r2SCAN+rVV10//rev-vdW-DF2 predicts that gaseous In2(C8H18As)2(Et)4 in the saturated vapor over solid In2(C8H18As)2(Et)4 (C8H18As has SMILES CC(C)(C)[As-]C(C)(C)C) (molecular crystal, space group P2/c, 2 formula units per primitive cell) (remark: the same calculation in rev-vdW-DF2 missed its lab check on differences between like compounds; melting and decomposition are ignored) has a mole fraction at the temperature giving a vapor pressure of 1 Torr of 0.97.
PBEsol on HSE06 geometries gives a pair made of carbon on the nitrogen site and beryllium on the boron site in hexagonal boron nitride (at the measured lattice, charge 0, spin 1, about C2v symmetry, nucleus: B with 3 N at 1.42 to 1.47 Å, 4.02 Å from the atom with the most spin, mean of 2 alike) (remark: the ground state is unsure) an a_iso(¹¹B) of 3.87 MHz, a ¹¹B anisotropic hyperfine constant b (A∥ = a + 2b) of 1.09 MHz, a C_Q(¹¹B) of 3.39 MHz and an integrated spin magnetization in the atom's Voronoi volume of 0.011 electrons.
DFT-PBEsol gives the band of the skeletal bend at CH bonded to two C (the lower in wavenumber of 2 such; one mode per cell) at the reacting site after the step Si-H* + CoCp2 → Si-C5H5* + CoH(C5H5) on H-terminated Si(100)-(2×1) (one H per dimer atom) (in-plane cell area of 1.2 nm²) (remark: not checked against measurements; the product may have lower forms) an IR band intensity per simulation cell (electric field along the surface normal) of 0.2 km/mol.
PBEsol ΔSCF on r2SCAN+rVV10 geometries gives a surface N atom (bonded to 5 Ti, and to Si of the adsorbate; 0.2 Å above the adsorbate-free surface's top heavy atom) beside the adsorbed product of the step Si2H6 → SiH3* + SiH3* on clean TiN(100) (surface coverage 0.86 nm⁻²) (remark: its lab check passed, but had no case like this; the product may have lower forms) a N 1s binding energy (referenced to the Fermi level, calibrated to one measured line) of 397.90 eV and a N 1s chemical shift referenced to the substrate's own N 1s line of 0.47 eV.
ωB97M-V/SMD//B3LYP-D4 predicts that the second transition state in the aqueous cleavage of the Si-Si bond of SiH(NH2)2-SiH3 (a cluster model of silicon-rich nitride) by HF (3 further explicit waters, etchant at 1 mol/L, associative path; at this point: 2 H transfers) has a Si(central)–Si(leaving) Wiberg index of 0.95, an intrinsic atomic orbital partial charge on the central silicon atom of 1.17 e and a net atomic charge of the leaving Si from IAO population analysis of 0.34 e.
PBEsol ΔSCF on r2SCAN geometries gives a pair made of zinc on the gallium site and tin on the gallium site in GaN (gallium nitride) (charge 0, atom: Sn with 4 N at 2.02 to 2.05 Å, part of the defect) (remark: such values missed their lab check, which had only other elements) a Sn 3d core-level binding energy shift relative to substitutional Sn on the Ga site in charge state +1 of -0.48 eV.
DD-RSH-CAM gives tantalum on the zinc site in Zn2SnO4 (zinc orthostannate) (P4122) (site 4a, first coordination shell 6 × O, average site–O distance 2.13 Å) (remark: a lower state may be missing; spin-orbit coupling matters here, and is left out; less sure for a partly filled d or f shell; the host's gap may be too wide) a (+3/+2) thermodynamic transition level above the valence band edge of 4.12 eV and a (+3/+2) thermodynamic transition level below the conduction band edge of 0.66 eV.
DFT (r2SCAN) predicts that Ge on Si's site next to Ge on Si's site in beta-Si3N4 (P63/m) (charge -2) (remark: such values missed their lab check) has an initial-state chemical shift of the silicon 2p binding energy, referenced to the perfect lattice, for the atom with the higher value of 2 distinct kinds lying 2.6 Å from the centre of the defect of -1.20 eV, an initial-state N 1s core-level shift ΔE_B with respect to the perfect crystal for the atom at 3.1 Å from the defect centre of -0.81 eV, an initial-state N 1s core-level shift ΔE_B with respect to the perfect crystal for the atom at 3.2 Å from the defect centre of -0.85 eV, a Si 2p binding energy shift from the defect-free crystal in the initial-state approximation, for one atom 3.5 Å from the defect centre (lower value of 2 site types at this distance) of -1.83 eV, a mean Si 2p BE shift vs. defect-free bulk in the initial-state approximation (2 atoms 3.5 Å from the defect centre, higher-valued of 2 groups at this distance) of -1.16 eV and an initial-state N 1s core-level shift ΔE_B with respect to the perfect crystal for the atom at 3.6 Å from the defect centre of -0.77 eV.